According to r2SCAN+rVV10, a free-standing (110) slab of polar orthorhombic (Pca21) Hf0.5Zr0.5O2 with 8 cation layers (P ∥ c, alternating Hf/Zr planes, 2 H2O(ads)/37 Å² on each face) (remark: not checked against measurements; sensitive to the arrangement of H; the k-mesh can miss a band edge) has an ionization potential (IP) at the face with the higher vacuum level of 6.84 eV, an IP (surface with the lower vacuum level) of 6.72 eV, an electron affinity χ on the side with the higher vacuum level of 2.13 eV, an electron affinity (EA) on the lower-vacuum-level side of 2.01 eV and a theoretical energy band gap (counting any surface states) of 4.71 eV.

According to PBEsol ΔSCF on r2SCAN+rVV10 geometries, a surface C atom (bonded to 3 H, and to C of the adsorbate; 1.8 Å above the adsorbate-free surface's top heavy atom) beside reacted 3-hexyne (turned into C7H13 (with CH3 from the slab, on Si)) on α-cristobalite SiO2(101) with 2.4 OSiMe3 and 2.4 OH per nm² (coverage 0.61 per nm²) (remark: its lab check passed, but had no case like this; one of several forms of this termination; other products may be lower) has a C 1s core ionization energy (relative to the vacuum level of the surface with no adsorbate, calibrated using one experimental peak) of 289.57 eV.

According to LAK on r2SCAN geometries, an O atom (bonded to 2 In and 2 Ga; 3.19 Å from the defect) at interstitial H (charge +1; as a hydroxyl; nearest metals In at 2.3 Å, Ga at 2.4 Å, In at 2.5 Å, Ga at 2.6 Å and Ga at 2.9 Å) in amorphous InGaZnO4 (remark: such values missed their lab check; a learned potential made the glass) has an oxygen-17 quadrupolar coupling C_Q of -1.34 MHz.

At the PBE0-D3(BJ) level, the gas-phase reaction SiMe3(NHSiMe3) + H2O → SiMe2(NHSiMe3)(OH) + CH4 shows a magnitude of the imaginary vibrational frequency at the first-order saddle point of 1243 cm⁻¹, an interatomic distance between oxygen and hydrogen in the transition state, for the bond that breaks of 1.211 angstrom, an interatomic distance between silicon and carbon in the transition state, for the bond that breaks of 2.246 angstrom, a transition-state C-H bond length (bond being formed) of 1.376 angstrom and a transition-state Si-O bond length (bond being formed) of 1.949 angstrom.

At the r2SCAN with semicore states level, an O atom (bonded to 1 In and 3 Zn at 1.96 to 2.16 Å) in amorphous In-Ga-Zn-O (In:Ga:Zn = 1:1:4) (sample 4, generated by quenching, no defect introduced) (remark: such values missed their lab check; a learned potential made the glass) shows an oxygen-17 quadrupolar coupling C_Q of -2.22 MHz.

At the DFT-r2SCAN level, an O atom (bonded to 2 In and 2 Zn at 1.94 to 2.23 Å) in amorphous In-Ga-Zn-O (In:Ga:Zn = 2:1:2) (sample 4, generated by quenching, no defect introduced) (remark: such values missed their lab check; a learned potential made the glass) shows an oxygen-17 quadrupolar coupling C_Q of 1.65 MHz and an electric field gradient asymmetry parameter of 0.42.

At the transition-state theory on rev-vdW-DF2//r2SCAN+rVV10 level, the reaction HfCl4 → HfCl3* + Cl* at a full inhibitor layer of butylamine (bound by BuNH2 → C4H10N* + ½ H2; 6.1 per nm²) on bare W(110) (1.48 nm² cell, gas at 10 Pa) (remark: not checked against measurements; a higher saddle may lie on the way; from a constrained structure, not a true saddle; the top may be a constrained point on the way into the layer; with estimated vibrations) shows an activation energy of the reaction from the adsorbed state, from the local Arrhenius slope at 250 °C of 3.46 eV, a log10 of the rate constant from the adsorbed state in s⁻¹ at 250 °C of -21.6, a log10 of the rate constant of the reverse reaction in s⁻¹ at 250 °C of 0.0 and a log10(r_fwd / s⁻¹) per site at 250 °C, reverse reaction neglected of -32.2.

At the RPBE level, the Ta_Mo–N_S pair in 2H-MoS2 (2H polytype, at the measured lattice, charge 0, Cs symmetry, local vibrational mode: the 3rd highest of 4) shows a harmonic vibrational frequency of 526 cm⁻¹.

According to DFT-r2SCAN, an In atom (bonded to 6 O; 3.60 Å from the defect) at interstitial H (charge -1; as H on metal; nearest metals Zn at 1.6 Å, Zn at 1.9 Å, Zn at 2.8 Å, Zn at 3.0 Å and In at 3.1 Å) in amorphous In-Ga-Zn-O (In:Ga:Zn = 2:1:3) (remark: not checked against measurements; a learned potential made the glass; the structure isn't a minimum in HSE06; usually not the lowest form at this charge; without the cell's charged background, about 0.2 eV higher per unit of positive charge; with the core hole its sign may differ) has an initial-state contribution to the In 1s binding energy shift from the average over In atoms in the defect-free film of 0.06 eV and a ΔE_B(In 1s, initial state) with respect to the same site in the defect-free cell of 0.04 eV.

According to r2SCAN+rVV10//rev-vdW-DF2, the reaction Cu(cod)* → Cu* + cod* on Cu(111) (cod: 1,5-cyclooctadiene) (remark: the same calculation in rev-vdW-DF2 missed its lab check) has an activation energy (E_a) relative to the adsorbed reactant state of 1.04 eV.

According to DFT-HSE06, Si replacing Hf in the TiN(001)/m-HfO2(010)/TiN(001) stack with 7.5 additional O per square nanometre (in m-HfO2, 3.4 Å from the outermost atomic plane of the electrode at interface 1, coordinated by 7 O, 9.4×10¹³ cm⁻²) (remark: one site in one model; the defect moves or rebonds away from this site) has a Bader charge transfer from defect to electrode, in electrons gained by the electrode of 0.01 and a q_B(Si), the net Bader charge of 3.30 e.

According to DFT-HSE06, substitutional F at the O site in a-InGaZnO with In:Ga:Zn = 1:1:2 (site: O, original coordination: 2 Zn (1.92, 1.95 Å) + 1 In (2.11 Å), Fermi level: CBM, reference states: ½F2 and ½O2) (remark: a learned potential made the glass; not checked against measurements; one site in one model) has an energy required to form the defect in charge state +1 of -1.00 eV.

At the PBEsol ΔSCF on r2SCAN+rVV10 geometries level, a surface Ti atom (bonded to 8 Si, and to N of the adsorbate; 0.1 Å above the adsorbate-free surface's top heavy atom) beside intact adsorbed SiMe2(NMe2)2 on bare C54-phase TiSi2(001) (areal coverage of 0.64 per square nanometer) (remark: its lab check passed, but had no case like this; the thin slab distorts; the surface is metastable, as it has a lower form; its calibration, in a metal, may not carry over) shows a binding energy of the Ti 2p3/2 photoemission line (zero at the Fermi level, calibrated using one measured line) of 454.05 eV.

At the ωB97M-V/SMD//B3LYP-D4 level, the first transition state in the aqueous cleavage of the Si-H bond of SiH(GeH3)F-H (a cluster model of SiGe) by HF2⁻ (3 further explicit waters, etchant at 1 mol/L, associative path; at this point: Si-F forms and H transfer) shows a Wiberg bond index of the Si–H bond to the leaving group of 0.92, an intrinsic atomic orbital (IAO) charge on the Si center of 0.95 e, an IAO charge q(H) of the leaving atom of -0.17 e and a Si-F Wiberg bond order (forming bond) of 0.18.

At the ωB97X-D3(BJ) level, the gas-phase protolysis Ru(EtCp)(dmpd) + HCl → Ru(EtCp)Cl + Hdmpd (Hdmpd: 2,4-dimethyl-1,3-pentadiene, dmpd: 2,4-dimethylpentadienyl) shows a TS entropy at 298 K and 1 bar relative to separated reactants (singlet pathway, step 2 of 2) of -148.2 J/(mol K) and a ZPE contribution to ΔH‡ referenced to infinitely separated reactants (singlet channel, step 2 of 2) of 12.1 kJ mol⁻¹.

According to HSE06 on r2SCAN+rVV10 geometries, a free-standing (001) slab of polar orthorhombic (Pca21) HfO2 with 6 cation layers (polar axis along c, 1×2 cell, OH⁻ added to the positive face and H⁺ to the negative face, 2 of each per 52 Å² cell) (remark: not checked against measurements; sensitive to the arrangement of H; the k-mesh can miss a band edge) has an ionization energy (IE) of the surface toward which the polarization points of 7.64 eV, an ionisation energy I of the surface with negative bound charge of 6.47 eV, an EA (positive polar face) of 2.56 eV, an electron affinity of the negative polar surface of 1.39 eV and a theoretical energy band gap (counting any surface states) of 5.07 eV.